Simulation summary

cubic In2O3, substitutional Au on the In site, charge +1, spin 1/2, on the In site with 6 O at a mean 2.18 Å, about Ci symmetry, nucleus: In with 6 O at 2.13 to 2.23 Å, 3.87 Å from the atom with the most spin, mean of 2 alike / r2SCAN on HSE06 geometries (remark: this charge is never the stable one; the sign means little, as η is near 1) / quadrupole coupling eQVzz/h of ¹¹⁵In -103 MHz